V_O + 2 H near the a-Al₂O₃/a-In₃GaZn₂O₈ interface, depth in a-In₃GaZn₂O₈ = 0.4 Å, relative to interface 1 by TASK (remark: one site in one model; one charge is only metastable; the glass itself may hold the carrier; the same calculation in HSE06 missed its lab check) → +2/0 CTL referenced to the VBM of amorphous In₃GaZn₂O₈ 2.14 eV
gas-phase dissociative electron attachment e⁻ + AlF3(SMe2) → AlF3⁻ + Me2S by ωB97M-V//ωB97X-D3(BJ) (remark: not checked against measurements) → 0 K thermochemical threshold energy 0.44 eV
perovskite CaTiO₃ with 1 Ti replaced by Zr in a supercell of 8 formula units, stress-free, space group P1, pseudocubic axes a ≤ b ≤ c, single domain at 0 K and fixed strain by DFT-LDA (remark: the same calculation in r2SCAN+rVV10 missed its lab check; the cell is polar, so this may be a frozen ferroelectric's response; r2SCAN+rVV10 overestimates undoped CaTiO3's permittivity) → lowest principal value of the static dielectric constant κ 138, intermediate principal component of the diagonalized static dielectric tensor 183, max. principal static k-value 229
AlN, hydrogen–carbon complex (Hᵢ–C_N), charge +1, spin 1/2, about Cs symmetry, nucleus: Al with 3 N at 1.84 to 1.85 Å and 1 C at 2.22 Å, 2.22 Å from the atom with the most spin by DD-PBE0 on HSE06 geometries (remark: the isotropic part lacks core polarization) → ²⁷Al isotropic hyperfine coupling constant -31.9 MHz, axial part b of the aluminum-27 hyperfine interaction (A∥ = A_iso + 2b) 10.8 MHz
hydroxylated m-HfO₂(1̄11) with terminal and bridging OH coverages of 2.3 and 2.3 nm⁻², surface Hf atom (bonded to 7 O; 1.6 Å below the adsorbate-free surface's top heavy atom) beside reacted HF (split into F (on Hf) and H (on O)), 0.76 nm⁻² coverage by r2SCAN+rVV10 (remark: other products may be lower) → distance from Hf to its nearest bonded O neighbour 2.05 Å, maximum bond distance r_max(Hf–O) 2.27 Å
amorphous SiO₂ slab terminated with OH at an areal density of 4.1 nm⁻², etch step (*O)2Si(OH)2 + H2O(g) + H2O(g) → (*O)Si(OH)3 + *OH + H2O(g) (H2O breaking the Si-O back bond, with a second H2O as the proton's relay; once the site has reacted with 1 H2O), at the Si atom initially coordinated to four O atoms at 1.61, 1.63, 1.63 and 1.63 Å, breaking the 1.63 Å bond, 1.45 nm² supercell by HSE06-D3(BJ)//r2SCAN+rVV10 with a ωB97M-V cluster correction (remark: not checked against measurements; one patch of a glass that a learned potential made; one site of one small amorphous model; the surface is metastable, as it has a lower form) → E(slab with both reactants co-adsorbed) − E(slab) − ΣE(isolated molecules) -1.32 eV, E(separated products) − E(separated reactants) -0.23 eV, energy of the adsorbed products relative to the separated reactants -0.72 eV, desorption energy of the gas-phase product 0.49 eV
interstitial F in amorphous In-Ga-Zn oxide (In:Ga:Zn = 1:1:2), at a site where it rests at charge -1 as a fluoride ion, with F bonded to Ga at 1.90 Å, In at 2.22 Å, Fermi level at the conduction band minimum, against ½F2 by r²SCAN (remark: a learned potential made the glass; not checked against measurements; one site in one model; includes a lasting rearrangement of the glass) → E_form, charge state -1 -3.08 eV
scandium-doped ZrO₂, antipolar orthorhombic phase (Pbca), 6.25% of cation sites doped, 1.56% of oxygen sites vacant as compensation, epitaxially strained to the (001) plane of the polar phase at +2% biaxial strain, in its own lowest-energy orientation, single Zr₃₀Sc₂O₆₃ SQS by r2SCAN+rVV10 → volume per cation site 34.31 Å3, mean biaxial stress (tension positive) 6.6 GPa
a stack of α-In2Se3 (fourfold side up), α-In2Se3 (fourfold side down) and α-In2Se3 (fourfold side down) (bottom to top) in AcBbA CbBaC AbBcA stacking, sites lettered from the bottom, anions in capitals by DFT-LDA (remark: not checked against measurements) → in-plane lattice constant held at the single-layer value 3.982 Å
gaseous IrBr(CO)3⁺, doublet, cation of: bromotricarbonyliridium by ωB97X-D3(BJ) → vibrational zero-point energy 0.721 eV, lowest normal-mode frequency (harmonic) 59 cm-1, highest harmonic frequency 2340 cm-1
gas-phase reaction Al(iPr-amd)Cl2 → AlHCl2 + CH3CH(CH3)NC(CH3)NC(CH3)CH3, iPr-amd: N,N'-diisopropylacetamidinate by transition-state theory on ωB97M-V//PBE0-D3(BJ) with Lindemann falloff (remark: this method missed its lab check on main-group rates; the saddle lies below the separated products; a bond opens before this saddle, over an unknown barrier) → log10(k_max / s⁻¹) at 300 °C in 100 Pa N₂, with k_max an upper bound on the rate constant -8.1
a-In-Ga-Zn-O (In:Ga:Zn = 1:3:2) containing an H_i defect, number of atoms: 168, sample index: 7, Fermi level: CBM, reference: ½H₂ by HSE06 (relaxed in HSE06) (remark: a learned potential made the glass; the activation energy is too high, to judge by measurements) → E_f + E_m (lowest formation energy, long-range migration barrier), q = +1 0.67 eV
one added water molecule (whole or as two hydroxyls) in amorphous In-Zn oxide (In:Zn = 2:1), at a site beside a void where it rests at charge 0 as two hydroxyls, with O bonded to Zn at 1.94 Å, In at 2.18 Å, Zn at 2.23 Å, and O bonded to Zn at 2.20 Å, In at 2.20 Å, In at 2.21 Å by r²SCAN (remark: a learned potential made the glass; not checked against measurements, and a related check on crystals missed; one site in one model) → reaction energy for dissociation of the molecule into two hydroxyls -0.41 eV
Si(111), with one H on each top Si atom, etch step (*Si)SiH2F + HF(g) + H2O(g) → *SiH + H2O(g) + SiH2F2(g) (HF breaking the last Si-Si back bond, with H2O as the proton's relay), 1.15 nm² cell by transition-state theory on HSE06-D3(BJ)//r2SCAN+rVV10 with a CCSD(T) cluster correction (remark: r2SCAN+rVV10 missed its lab check on barriers) → log₁₀[k(25 °C)/s⁻¹] for reaction from the adsorbed complex -9.9, log₁₀[k(250 °C)/s⁻¹] for reaction from the adsorbed complex -1.5, log₁₀[k(600 °C)/s⁻¹] for reaction from the adsorbed complex 2.8
amorphous Si₃N₄ surface with 4.3 NH₂ nm⁻² and 4.3 NH nm⁻², tetrakis(tert-butoxo)hafnium adsorbed on a full inhibitor layer of acetylacetone (enol) (bound by Hacac + NH2* → C5H7O2* + NH3; 3.4 per nm²), 1.16 nm² surface unit cell by transition-state theory on ωB97M-V//r2SCAN+rVV10 (remark: not checked against measurements; crowded by its periodic images; one patch of a glass that a learned potential made; the slab has a lower form; with estimated vibrations) → Arrhenius activation energy of molecular desorption at 250 °C 1.05 eV, log10 of the first-order rate constant for molecular desorption in s⁻¹ at 150 °C 8.3, log10 of the first-order rate constant for molecular desorption in s⁻¹ at 250 °C 10.7, log10 of the first-order rate constant for molecular desorption in s⁻¹ at 350 °C 12.3
H out-diffusion at Al-terminated Al₃Ta(110), 1.4 H atoms per nm², from the lowest-energy site 2.15–4.3 Å below the surface to the lowest-energy site up to 2.15 Å below it, without tunneling by r2SCAN+rVV10 + harmonic transition-state theory on rescaled rev-vdW-DF2 geometries and vibrations (remark: not checked against measurements) → log₁₀(k/s⁻¹) at 200 °C 8.9, log₁₀(k/s⁻¹) at 300 °C 9.6, log₁₀(k/s⁻¹) at 400 °C 10.1
gaseous Ir(N(CH3)2)(CO)2 by ωB97X-D3(BJ) → permanent dipole moment 2.87 D
Cl⁻ + PCl₄⁺ ion-pair channel of gas-phase PCl₅ under electron impact by ωB97M-V//ωB97X-D3(BJ) (remark: not checked against measurements) → 0 K thermochemical threshold energy 5.63 eV
InGaZnO₄ quenched into the amorphous state at 3 K ps⁻¹, H atom (neighbours Zn at 1.82 Å (which has 4 O); nearest O at 2.52 and 2.54 Å) with the most spin in its sphere at interstitial H (charge 0; as H on metal; nearest metals Zn at 1.8 Å, Ga at 2.7 Å, Zn at 2.8 Å, Ga at 3.1 Å and Ga at 3.2 Å) by LAK on r2SCAN geometries (remark: a learned potential made the glass; this form is never the stable one in HSE06) → ¹H isotropic hyperfine coupling constant 1157 MHz, principal hyperfine parameter A_ii of ¹H (smallest in magnitude) 1156 MHz, principal ¹H hyperfine coupling constant of intermediate magnitude 1158 MHz, A_max(¹H) (hyperfine principal value of largest magnitude) 1159 MHz
reaction Rh(MeCp)(chd)* + O* → Rh(cyclo[CH2CHCHCHCHCH])(MeCp)* + OH* on Rh(111), chd: 1,3-cyclohexadiene by rev-vdW-DF2 (remark: this method missed its lab check) → E_TS − E_IS, with the reactants adsorbed separately as the initial state 1.22 eV
an O vacancy in a stack of amorphous Ta2O5 between TiN(001) electrodes, 3.9 Å from the electrode's outer plane at interface 1, in the amorphous Ta2O5, at a site bonded to 2 Ta, 8.6×10¹³ per cm² by LAK (remark: one site in one model; the oxide holds a little charge at the Fermi level; only its sign was checked against measurements) → electron Schottky barrier shift (positive if the effective work function rises) 0.01 eV
gas-phase dissociative electron attachment e⁻ + Hf(OMe)4 → Hf(OMe)3⁻ + OCH3 by B2GP-PLYP-D3(BJ)//ωB97X-D3(BJ) (remark: not checked against measurements) → 0 K thermochemical threshold energy 4.79 eV
a-Ga-Zn-O (cation ratio Ga:Zn = 1:5), O atom (bonded to 1 Ga and 2 Zn; 3.91 Å from the defect) at an O vacancy (charge +2; the missing O was bonded to 1 Ga and 2 Zn; nearest metals Zn at 2.0 Å, Ga at 2.0 Å, Zn at 2.5 Å, Zn at 3.2 Å and Ga at 3.2 Å) by r²SCAN (remark: such values missed their lab check; a learned potential made the glass) → ¹⁷O C_Q 3.97 MHz, EFG tensor asymmetry 0.68
electron-attachment-induced CO loss from gas-phase CoI(CO)₂ giving CoI(CO)⁻ by PBE0-D3(BJ)//ωB97X-D3(BJ) (remark: not checked against measurements) → 0 K thermochemical threshold energy -0.70 eV
gaseous RuO2I⁻, singlet, anion of: iododioxoruthenium by ωB97X-D3(BJ) → center-to-ligand Ru-O separation 1.667 Å, internuclear separation R(Ru–I) 2.604 Å, iodine–ruthenium–oxygen angle 111 degrees, angle between two Ru–O bonds 139 degrees
O vacancy near the amorphous HfO₂/amorphous InGaZn₄O₇ interface, a-InGaZn₄O₇ side, 2.0 Å from interface 2, local coordination 1 Ga + 1 In + 2 Zn by HISS (remark: one site in one model; one charge is only metastable; the defect moves or rebonds away from this site; includes a wider rearrangement of the stack; not converged with the cell's size; a lower structure may be missing; the same calculation in HSE06 missed its lab check) → +2/+1 CTL referenced to the VBM of amorphous InGaZn₄O₇ 4.56 eV
polar orthorhombic (Pca21) Hf₀.₅Zr₀.₅O₂ with La on 12.5% of the cation sites and compensating vacancies on 3.12% of the O sites, (001)-oriented film, ε = +2% (biaxial), one Hf₁₄Zr₁₄La₄O₆₂ special quasirandom structure, monodomain, x1 along the long cell axis, x3 along P referenced to fluorite by r²SCAN (remark: not checked against measurements; the polar phase is strongly distorted) → elastic constant C11 204 GPa, elastic constant C22 314 GPa, elastic constant C33 331 GPa, elastic constant C23 109 GPa, elastic constant C13 75 GPa, elastic constant C12 64 GPa
Cl atom loss from gaseous HfCl₂ to form HfCl by PBE0-D3(BJ)//ωB97X-D3(BJ) (remark: not checked against measurements) → energy required to break the bond at T = 0 K 5.25 eV
rutile GeO2 in P42/mnm, B on Ge's site by r²SCAN (remark: this charge state isn't settled) → QTAIM charge of the B atom with the defect in the +3 charge state 2.44 e, QTAIM charge of the B atom with the defect in the +2 charge state 2.45 e, QTAIM charge of the B atom with the defect in the -1 charge state 2.44 e
F⁻ + AlF₂(CO)⁺ ion-pair channel of gas-phase AlF₃(CO) under electron impact by ωB97M-V//ωB97X-D3(BJ) (remark: not checked against measurements) → 0 K thermochemical threshold energy 10.88 eV
polar orthorhombic (Pca21) Hf₀.₅Zr₀.₅O₂ with Sc on 6.25% of the cation sites and compensating vacancies on 1.56% of the O sites, σ = 0, Hf₁₅Zr₁₅Sc₂O₆₃ SQS (one configuration), homogeneous P reversal through P4_2/nmc by r²SCAN (remark: not checked against measurements) → activation barrier for ferroelectric switching 47.8 meV per formula unit, energy of the switched state relative to the initial state, with the dopant sites unchanged 6.4 meV per formula unit, spontaneous polarisation along c, taken as half the switched charge 48.4 μC/cm²
zinc-blende InP in F-43m, Ca on In's site, charge -1, no free-carrier scattering, 1e20 defects/cm³ by PBEsol (partly with r2SCAN force constants) + T-matrix and Boltzmann transport (remark: the same calculation in r2SCAN missed its lab check on dopants that give free carriers; the defect's scattering is probably a little low) → κ_L (300 K, boundary MFP 20 nm) 3.43 W/(m K), κ_L (300 K, boundary MFP 100 nm) 6.70 W/(m K), κ_L (300 K, boundary MFP 1000 nm) 11.1 W/(m K)